Calculated properties

wurtzite gallium nitride [P63mc, No. 186], Si replacing N, net spin 1 μB at charge +2 and 2 μB at charge +1, in a metastable form at charge +2
functional: DD-r2SCAN
remark: one charge is never the lowest (negative U); the same atoms are lower as another defect; such values missed their lab check
emission width at 0 K (electron capture at charge +2): 0.32 eV

CH2F2* → CHF2* + H* on Ir(211)
functional: r2SCAN+rVV10//rev-vdW-DF2
remark: not checked against measurements
reaction energy (each species adsorbed separately): -1.06 eV

corundum-type gallium oxide, Mg replacing Ga, charge -1, no free-carrier scattering, 1e20 defects/cm³, averaged over directions
functional: PBEsol (partly with r2SCAN force constants) + T-matrix and Boltzmann transport
remark: the same calculation in r2SCAN missed its lab check on dopants that give free carriers
lattice thermal conductivity at 300 K (with only the defect's mass change): 14.9 W/(m K)

gas-phase reaction e + Fe(CO)4(NH3) → CO⁺ + Fe(CO)3(NH3) + 2e
functional: PBE0-D3(BJ)//ωB97X-D3(BJ)
remark: not checked against measurements; the double hybrid and the other functionals disagree
thermochemical threshold energy at 0 K: 15.09 eV

non-crystalline InGaZnO4, O atom (bonded to 1 In, 1 Ga and 2 Zn; 2.90 Å from the defect) at an O vacancy holding one H (charge +1; as H on metal; the missing O was bonded to 3 In and 1 Zn; nearest metals In at 2.1 Å, In at 2.3 Å, In at 2.4 Å, Zn at 2.4 Å and Zn at 3.0 Å)
functional: r2SCAN meta-GGA
remark: such values missed their lab check; a learned potential made the glass
quadrupole coupling C_Q of ¹⁷O: 4.01 MHz
field-gradient asymmetry η: 0.26

BF3 on clean monoclinic HfO2(-111), coverage 0.76 per nm², intact
functional: r2SCAN+rVV10
shortest bond from adsorbate F to surface Hf: 2.23 Å
shortest bond from adsorbate B to surface O: 1.41 Å
largest change in B-F bond length on adsorption: 0.195 Å

dinickel silicide [Pnma, No. 62], (1 0 0) surface, outer planes as cut: Si/Si/Ni/Ni at depths of 0.0/0.4/0.6/1.2 Å, axes: 5.0 × 3.7 × 7.0 Å
functional: optB88-vdW//rev-vdW-DF2
remark: not checked against measurements
surface energy (at mid-range chemical potentials): 2.09 J/m2

TaNiAs [Pnma, No. 62], r2SCAN structure, axes b < a < c
functional: DFT (PBEsol)
mean Fermi velocity: 4.70 ×10⁵ m/s

aqueous-phase scission of the germanium–silicon bond in Ge(SiH3)(OH)2-SiH3 (a molecular model for SiGe) by H3PO4, 3 further explicit waters, etchant at 1 mol/L, direct path with no adduct
functional: ωB97M-V/SMD//B3LYP-D4
remark: this method missed its lab check; ωB97M-V's barriers for Ge and SiGe are far above those from measured etch rates
Gibbs energy barrier at 25 °C (largest rise from the reactants or any minimum reached first): 158.8 kJ/mol
log10 of the Eyring rate per bond in s⁻¹ (25 °C, 1 mol/L of etchant): -15.0
log10 of the second-order Eyring rate constant per bond in L mol⁻¹ s⁻¹ (25 °C, dilute limit): -15.0

the reaction CCHCHCHCC* + O* → CCCHCHCC* + OH* on Mo(111)
functional: harmonic transition-state theory on optB88-vdW//rev-vdW-DF2
remark: the same calculation in rev-vdW-DF2 missed its lab check on barriers
log10 of the forward rate constant in s⁻¹ (200 °C, per site at unit coverages): -1.3
log10 of the forward rate constant in s⁻¹ (300 °C, per site at unit coverages): 1.3
log10 of the forward rate constant in s⁻¹ (400 °C, per site at unit coverages): 3.1
log10 of the backward rate constant in s⁻¹ (300 °C, per site at unit coverages): 1.8

isolated Ti⁰–Bi⁰ atom pair, lowest electronic state found
functional: scalar-relativistic r2SCAN
energy of the next electron configuration found above the lowest (2.2 Å apart): 0.22 eV
energy of the next electron configuration found above the lowest (2.4 Å apart): 0.19 eV

bare W(110), reaction HfCp(NMe2)3 → Hf(C5H5)(NMe2)2* + NMe2* (HfCp(NMe2)3 = (cyclopentadienyl)tris(dimethylamido)hafnium), 1.13 nm² cell, gas at 10 Pa
functional: transition-state theory on optB88-vdW//r2SCAN+rVV10
remark: r2SCAN+rVV10 missed its lab check on sticking probabilities; crowded by its periodic images; the adsorbed molecule has a nearly broken bond; with estimated vibrations
log10 of the rate constant of the reaction from the adsorbed state in s⁻¹ (250 °C): 1.0

single Co atom adsorbed on the Cu(111) surface at 1/4 ML S coverage
functional: DFT (PBEsol)
remark: not checked against measurements; the added element's arrangement is assumed
hopping diffusion barrier in the easiest direction: 0.688 eV

aqueous cleavage of the Si-Si bond of SiH2-SiH2 in the ring SiH2(SiH2)3 (a cluster model of amorphous silicon) by HF, 3 further explicit waters, etchant at 1 mol/L, associative path
functional: DLPNO-CCSD(T)/CBS//B3LYP-D4 plus ωB97M-V/SMD solvation
remark: this method missed its lab check
Gibbs energy of the reactant complex relative to the separated reactants (25 °C): 33.9 kJ/mol
Gibbs energy of the first transition state relative to the separated reactants (Si-F forms and 2 H transfers, 25 °C): 86.0 kJ/mol
Gibbs energy of the first intermediate relative to the separated reactants (adduct, 25 °C): 81.6 kJ/mol
Gibbs energy of the second transition state relative to the separated reactants (Si-Si breaks, 25 °C): 86.9 kJ/mol
Gibbs energy of the second intermediate relative to the separated reactants (with the bond broken and a new group on the center, 25 °C): 70.2 kJ/mol
Gibbs energy of the third transition state relative to the separated reactants (2 H transfers, 25 °C): 73.5 kJ/mol

third transition state in the aqueous cleavage of the Si-H bond of SiH2(GeH3)-H (a cluster model of SiGe) by OH⁻, 3 further explicit waters, etchant at 1 mol/L, associative path; at this point: H transfer
functional: B3LYP-D4/C-PCM
Si-H distance (bond to the leaving group): 3.392 Å
magnitude of the imaginary frequency: 1137 cm-1

clean NiSi(010) surface (indexed in Pnma with b as the shortest axis), O atom (bonded to N, and to Si of the surface) of intact adsorbed NO, coverage 0.89 per nm²
functional: r2SCAN on r2SCAN+rVV10 geometries
remark: the thin slab distorts; the surface is metastable, as it has a lower form; at best metastable, as a reacted form is lower
Bader charge of O (ground state): -0.99 e
Bader charge of O (with the core hole, counting its charge): -0.64 e
adsorbate's gain of Bader electrons with the core hole (which overstates the charge transfer): 0.63

hydrogen-terminated Si(001)-2×1 surface with one antimony atom on the nearest equivalent top-layer site that is not bonded to the reacting site, reaction H* + H* → H2(g) (recombinative desorption) at the two atoms of one dimer (Si-H and Si-H), no H on Sb, 2.36 nm² cell
functional: r2SCAN+rVV10
H-H distance at the transition state (a bond that the reaction forms): 0.97 Å
Si-H distance at the transition state (a bond that the reaction breaks, shorter of two): 1.68 Å
Si-H distance at the transition state (a bond that the reaction breaks, longer of two): 2.11 Å
lower bound on the transition state's imaginary frequency: 858 cm-1

W substituting for Pt in free-standing monolayer 1T-PtSe2
functional: HSE06 hybrid DFT
remark: a hybrid suits the metal reservoir poorly; not checked against measurements
formation energy when neutral (from bcc W and fcc Pt): 1.47 eV

CF3CH2⁻ + CHF2 channel of dissociative attachment to CF3CH2CHF2 in the gas phase, parent molecule: 1,1,1,3,3-pentafluoropropane
functional: PBE0-D3(BJ)//ωB97X-D3(BJ)
remark: not checked against measurements
thermochemical threshold energy at 0 K: 2.56 eV

H-passivated Ge(111), reaction Si2H6(g) + H* → Si2H5* + H2(g) (exchange with a surface group; the molecule's Si atom gives one of its own H atoms to the leaving group, and takes the surface's) at a surface Ge atom, 1.25 nm² cell
functional: transition-state theory on r2SCAN+rVV10
remark: not checked against measurements
log10 of the rate of crossing the barrier in s⁻¹ (from the gas at 1 Torr, per free site, 300 °C): -12.8
log10 of the rate of crossing the barrier in s⁻¹ (from the gas at 1 Torr, per free site, 400 °C): -10.2
log10 of the rate of crossing the barrier in s⁻¹ (from the gas at 1 Torr, per free site, 500 °C): -8.3
log10 of the rate constant of crossing the barrier in s⁻¹ (from the adsorbed state, 300 °C): -4.5
log10 of the rate constant of crossing the barrier in s⁻¹ (from the adsorbed state, 400 °C): -1.8

adsorbed ZrCl4 on alpha-quartz SiO2(0001), 9.7 geminal SiOH/nm², coverage 0.70 per nm², intact
functional: CCSD(T)-corrected RPA+rSE//r2SCAN+rVV10
remark: not checked against measurements
adsorption energy (negative if bound): -1.12 eV

clean Si(001)-(2×1), reaction SiH3CH3(g) → SiH2CH3* + H* (dissociative adsorption) at neighbouring atoms of two dimers in one row (bare Si and bare Si), 2.36 nm² cell
functional: r2SCAN+rVV10
remark: a state with two lone dangling bonds may have a lower, spin-polarized form
zero-point correction to the reaction energy (from the separated reactants to the product): 0.04 eV

amorphous oxide with a metal composition of In:Ga:Zn = 4:2:3, Ga atom (bonded to 5 O; 3.56 Å from the defect) at interstitial H (charge -1; as H on metal; nearest metals Zn at 1.6 Å, Zn at 2.0 Å, Ga at 2.5 Å, In at 3.2 Å and In at 3.2 Å)
functional: r2SCAN meta-GGA
remark: such values missed their lab check; a learned potential made the glass; usually not the lowest form at this charge; the sign means little, as η is near 1
quadrupole coupling C_Q of ⁷¹Ga: -6.0 MHz
field-gradient asymmetry η: 0.96

disordered RuO2 layer on Ru(0001), with 3.8 OH per nm² (a model of ruthenium's native oxide), reaction O-[C3H9Si]* + MoCl5 → O-MoCl4* + [C3H9Si]Cl at a full inhibitor layer of (dimethylamino)trimethylsilane (bound by SiMe3(NMe2) + H* → SiC3H9* + C2H7N; 2.5 per nm²), 1.57 nm² cell, gas at 10 Pa
functional: transition-state theory on optB88-vdW//r2SCAN+rVV10
remark: not checked against measurements; from a constrained structure, not a true saddle; its electronic state is in doubt; one patch of a glass that a learned potential made; other bonds change too; with estimated vibrations
log10 of the net rate per site in s⁻¹, ignoring competing reactions (250 °C): -15.1
log10 of the net rate per site in s⁻¹, ignoring competing reactions (400 °C): -12.2
log10 of the net rate per site in s⁻¹, ignoring competing reactions (550 °C): -10.3